Task: estimate the RPBE on r2SCAN geometries result for Li solute in cubic TiN [Fm-3m] (chemical potentials bounded by the elemental phases or spontaneous vacancy formation, competing compounds not considered) (remark: the same calculation in r2SCAN missed its lab check).
Answer: activation energy for Ti-vacancy-mediated diffusion at equilibrium under Ti-rich conditions, referenced to the most stable site 4.86 eV and equilibrium activation energy for diffusion by the Ti vacancy mechanism, relative to its most stable site (N-rich limit) 3.09 eV